Calculated properties

Formula	Space group	Theory	Result
Ga2Pt3	P6_3/mmc, No. 194	DFT-r2SCAN	interband ε_2 at 3 eV 18; interband ε_2 at 5 eV 6.6
La2PdPt4Zn3	P-4m2	DFT-r2SCAN	interband ε_2 at 0.5 eV 56; interband ε_2 at 0.75 eV 53; interband ε_2 at 1 eV 42; interband ε_2 at 1.25 eV 29; interband ε_2 at 1.5 eV 24; interband ε_2 at 2 eV 17
Bi2ZnCa	P4/nmm, No. 129	r²SCAN+rVV10	interband ε_2 at 3 eV 22; interband ε_2 at 5 eV 7.5
ZrNb3B4	Pmm2	DFT-r2SCAN	interband ε_2 at 0.5 eV 33; interband ε_2 at 0.75 eV 31; interband ε_2 at 1 eV 33; interband ε_2 at 1.25 eV 33; interband ε_2 at 1.5 eV 28; interband ε_2 at 2 eV 18